Simulation summary

Within r²SCAN, Mg3Hf2 (space group R-3m) is found to have a lattice parameter a of 3.195 Å and a length of lattice vector c of 38.44 Å.
A neutral V_Sr center in SrMg₈Zn₄ (space group #139) (vs. pure elements, 52 atoms/cell) was studied in r²SCAN, where its energy of formation equals 2.13 eV.
The (100) surface of BaLaAu4 (space group I-4m2) (6.3 Å film) was studied in HISS, where its computed band gap equals 0.00 eV.
Within TM, a neutral V vacancy in Ti3VC2N2 (space group P4/mmm) (32-atom cell) is found to have a DOS within ~0.4 eV of EF of 0.377 states/eV per atom.
Within HSE06, HfRh₆Al₅(0 1 0) surface (space group #65) (t_film = 12.6 Å) is found to have a DOS within ~0.2 eV of EF of 0.328 states/eV per atom.
MgZnAl4O8 (space group Amm2) was studied in v2-sregTM, where its computed band gap equals 4.34 eV.
Ba₃SiGe₂O₉ (space group #166) was studied in LDA, where its enthalpy of formation equals -2.94 eV/atom.
Within r²SCAN, Ta substituting for Sr in SrLaSi4 (space group I-4m2) (1 in 9) is found to have a ΔE_sub of 3.63 eV.
CrPdAs (space group #189) was studied in PBEsol, where its computed band gap equals 0.00 eV.
Within HSE06, WMo₃Ru₄(11-20) surface (space group #187) (t_film = 4.1 Å) (remark: doubtful: it includes the strain energy of another functional's geometry) is found to have a surface energy per unit area of 2.82 J/m2.
Within PBEsol, a neutral Ag-on-Pd antisite (site 5 of 5) in Pd12Ag3Cu (space group P4/mmm) (32-atom cell, from the pure elements) is found to have an energy of formation of -0.05 eV.
Within r²SCAN+rVV10+SOC, an In_Zn center in La₂Zn₂AsSbO₂ (space group #99) (1 out of 8) (remark: doubtful: it includes the strain energy of another functional's geometry) is found to have a ΔE_sub of 1.15 eV.
Within r²SCAN, an atomically thin sheet of Sb₂S₂Te (space group #160) (2 monolayers) (remark: doubtful) is found to have an electron affinity of 4.00 eV.
Ag₂SeO₄(0 0 1) surface (space group #70) (t_film = 6.3 Å) was studied in r²SCAN+D3(BJ), where its surface energy per unit area equals 0.48 J/m2.
A Cu_Mo center (site 1 of 2) in beta-MgMoO₄ (1 out of 4) was studied in LDA+U+SOC, where its total magnetic moment per cell equals 3.001 μB, its largest local magnetic moment (spin contribution) equals 0.805 μB and its maximum absolute local orbital moment equals 0.002 μB.
Within PBEsol, a Be_Al center (site 1 of 2) in D022 TaAl₃ (1 out of 27) is found to have a DOS within ~0.4 eV of EF of 0.205 states/eV per atom.